DFT results

* Hf₂SnS₅Se, nanosheet: DFT-HSE06 calculated widest gap near the Fermi level 1.626 eV, calculated gap between filled and empty levels 1.626 eV
* Ag-Al compound Ag₄Al (I4/m), (101)-oriented surface, 10.2 Å thick film: DFT-HSE06 (remark: doubtful) density of states within about 0.2 eV of the Fermi level 0.286 states/eV per atom
* Ca2In2Bi3 (C2/m), (100) surface, 8.1 Å film: EV93 density of states within about 0.2 eV of the Fermi level 0.663 states/eV per atom
* Mg-Au-Al compound Mg₈AuAl₂ (Immm), (001)-oriented surface, 21.4 Å thick film: rev-vdW-DF2 work function 4.0 eV